crystal & symmetry & system & method & remark & result \\
\hline
tetragonal BaHg2As2 & I4_1/amd & temperature: 300 & DFT (r2SCAN) & - & κ_ph ∥ c (300 K, BTE, r2SCAN) 1.04 W/m·K \\
Al2TeO6 & P42/mnm & temperature: 300, grain: 20 & DFT (r2SCAN) & - & max. principal κ_L (300 K, BTE, r2SCAN) 36.09 W/m·K; isotopically pure average lattice thermal conductivity at 300 K (r2SCAN, BTE) 33.90 W/m·K; r2SCAN BTE 4ph share of heat-carrying phonon scattering at T = 300 K 1.8 %; mean free path above which phonons carry half of the heat at 300 K (Boltzmann transport, r²SCAN) 97.4 nm; κ_lat along the a axis at 300 K from the phonon Boltzmann equation in r2SCAN 31.03 W/m·K; component of the lattice thermal conductivity tensor along b at 300 K (DFT-r2SCAN, BTE) 31.03 W/m·K \\
cubic Cs2RbBiTe3 & P2_13 & temperature: 300 & r2SCAN+rVV10 & - & κ_ph ∥ c (300 K, BTE, r2SCAN) 0.15 W/m·K \\
trigonal CaGeSI & P-3m1 & - & r2SCAN+rVV10 & - & ρ_calc 3.82 g/cm³; decomposition energy (negative if stable) 35 meV atom⁻¹; E_coh 4.07 eV atom⁻¹; DOS at E_F 0.01 per eV per atom \\
tetragonal BeCP2 & I-42d & - & r2SCAN+rVV10 & - & modulus of rigidity 124 GPa; elastic modulus (E) 288 GPa \\
orthorhombic CsDySb2Te5 & Pnma & - & hybrid DFT (HSE06) & 4f levels left out & calculated direct band gap 1.47 eV \\
monoclinic CuPdPt2O4 & P2/m & - & r2SCAN+U & - & modulus of rigidity 43 GPa; elastic modulus (E) 120 GPa \\
cubic BeAl2O4 (beryllium aluminum oxide) & Fd-3m & (100) surface plane & DFT (r2SCAN) & - & E_surf 1.59 J/m2 \\